Calculated properties

Task: estimate the r2SCAN meta-GGA result for MnTi₆P₂ [No. 189].
Answer: hyperbolic bandwidth 0.00 eV and average interband ε₂ between 800 and 2500 nm 47

Task: estimate the r2SCAN meta-GGA result for Sc5Zr3 [Cmmm].
Answer: hyperbolic bandwidth 0.00 eV and average interband ε₂ between 800 and 2500 nm 43

Task: estimate the r2SCAN meta-GGA result for AgSF [P-1].
Answer: hyperbolic bandwidth 1.28 eV and average interband ε₂ between 800 and 2500 nm 13

Q: What does r2SCAN meta-GGA give for In₃Sr₂ [No. 43]?
A: The hyperbolic bandwidth is 0.00 eV and the average interband ε₂ between 800 and 2500 nm is 38.

Task: estimate the r²SCAN+rVV10 result for YCa₂Se₃ [No. 71].
Answer: hyperbolic bandwidth 0.00 eV and average interband ε₂ between 800 and 2500 nm 1.1

Q: What does r2SCAN meta-GGA give for ZnNiY [No. 189]?
A: The hyperbolic bandwidth is 0.00 eV and the average interband ε₂ between 800 and 2500 nm is 43.

Q: What does r2SCAN meta-GGA give for Pd₃GeSe [No. 26]?
A: The hyperbolic bandwidth is 0.00 eV and the average interband ε₂ between 800 and 2500 nm is 39.

Q: What does r2SCAN meta-GGA give for Al₃Zn₄CuY₂ [No. 115]?
A: The hyperbolic bandwidth is 0.00 eV and the average interband ε₂ between 800 and 2500 nm is 28.

Task: estimate the r2SCAN meta-GGA result for Sn₃Pd₄YSr₂ [No. 115].
Answer: hyperbolic bandwidth 0.00 eV and average interband ε₂ between 800 and 2500 nm 33

Task: estimate the r2SCAN meta-GGA result for Bi₂Pd₉La [No. 123].
Answer: hyperbolic bandwidth 0.00 eV and average interband ε₂ between 800 and 2500 nm 39

Task: estimate the r2SCAN meta-GGA result for Zn₂LaSi₂ [No. 139].
Answer: hyperbolic bandwidth 0.00 eV and average interband ε₂ between 800 and 2500 nm 27

Task: estimate the r2SCAN meta-GGA result for Zn5GaAl6 [P2/m].
Answer: hyperbolic bandwidth 0.00 eV and average interband ε₂ between 800 and 2500 nm 25

Task: estimate the r2SCAN meta-GGA result for AlCaSr₂ [No. 123].
Answer: hyperbolic bandwidth 0.00 eV and average interband ε₂ between 800 and 2500 nm 34

Q: What does r2SCAN meta-GGA give for Mg5PdAu2 [Pbam]?
A: The hyperbolic bandwidth is 0.00 eV and the average interband ε₂ between 800 and 2500 nm is 48.

Task: estimate the r2SCAN meta-GGA result for Th2BeC2 [I4/mmm].
Answer: hyperbolic bandwidth 0.00 eV and average interband ε₂ between 800 and 2500 nm 11

Q: What does r2SCAN meta-GGA give for Pt₃MgCa₂ [No. 166]?
A: The hyperbolic bandwidth is 0.00 eV and the average interband ε₂ between 800 and 2500 nm is 36.

Q: What does r²SCAN+U give for ScMn₂O₆ [No. 162]?
A: The hyperbolic bandwidth is 0.00 eV and the average interband ε₂ between 800 and 2500 nm is 6.5.

Q: What does r2SCAN meta-GGA give for ZnCu₅Ge [No. 65]?
A: The hyperbolic bandwidth is 0.00 eV and the average interband ε₂ between 800 and 2500 nm is 43.

Q: What does r²SCAN+rVV10 give for Sn₃Sb [No. 123]?
A: The hyperbolic bandwidth is 0.00 eV and the average interband ε₂ between 800 and 2500 nm is 64.

Task: estimate the r2SCAN meta-GGA result for Ga₂In₃Au₈ [No. 12].
Answer: hyperbolic bandwidth 0.00 eV and average interband ε₂ between 800 and 2500 nm 64

Q: What does r2SCAN meta-GGA give for Sc5HfRh6 [Cmmm]?
A: The hyperbolic bandwidth is 0.00 eV and the average interband ε₂ between 800 and 2500 nm is 29.

Task: estimate the r2SCAN meta-GGA result for Al₈Mg₃La [No. 156].
Answer: hyperbolic bandwidth 0.00 eV and average interband ε₂ between 800 and 2500 nm 91

Task: estimate the r2SCAN meta-GGA result for Sn₅Ru₂Sc₄ [No. 10].
Answer: hyperbolic bandwidth 0.00 eV and average interband ε₂ between 800 and 2500 nm 45

Task: estimate the r2SCAN meta-GGA result for Ga₂Mg₄Ba [No. 65].
Answer: hyperbolic bandwidth 0.00 eV and average interband ε₂ between 800 and 2500 nm 31

Q: What does r2SCAN meta-GGA give for InZn₈Au₂ [No. 12]?
A: The hyperbolic bandwidth is 0.00 eV and the average interband ε₂ between 800 and 2500 nm is 67.

Task: estimate the r2SCAN meta-GGA result for Sn₃Pt₄LaBa₂ [No. 115].
Answer: hyperbolic bandwidth 0.00 eV and average interband ε₂ between 800 and 2500 nm 28

Task: estimate the r2SCAN meta-GGA result for Pu [No. 194].
Answer: hyperbolic bandwidth 0.00 eV and average interband ε₂ between 800 and 2500 nm 81

Q: What does r²SCAN+rVV10 give for AgGe₄Te₅ [No. 139]?
A: The hyperbolic bandwidth is 0.00 eV and the average interband ε₂ between 800 and 2500 nm is 58.

Task: estimate the r2SCAN meta-GGA result for Zn₂Ir₂W [No. 65].
Answer: hyperbolic bandwidth 0.00 eV and average interband ε₂ between 800 and 2500 nm 27

Task: estimate the r2SCAN meta-GGA result for NbPd8 [I4/mmm].
Answer: hyperbolic bandwidth 0.00 eV and average interband ε₂ between 800 and 2500 nm 45

Task: estimate the r2SCAN meta-GGA result for AlAgCu₂Y₄ [No. 166].
Answer: hyperbolic bandwidth 0.00 eV and average interband ε₂ between 800 and 2500 nm 27

Task: estimate the r2SCAN meta-GGA result for Y2Zr3Ni2 [C2/m].
Answer: hyperbolic bandwidth 0.00 eV and average interband ε₂ between 800 and 2500 nm 41